Computed values

Q: What does r2SCAN give for a Zn atom (bonded to 5 O; 3.54 Å from the defect) at an O vacancy holding two H (charge 0; as two H on metals; the missing O was bonded to 2 Ga and 2 Zn; nearest metals Ga at 1.8 Å, Zn at 2.1 Å, Ga at 2.7 Å, Zn at 2.7 Å and Zn at 3.6 Å) in amorphous InGaZnO4 of low density (5.24 g/cm³) (remark: such values missed their lab check; a learned potential made the glass; includes a lasting rearrangement of the glass)?
A: The C_Q (e²qQ/h) of ⁶⁷Zn is 20.2 MHz and the quadrupole asymmetry parameter η is 0.40.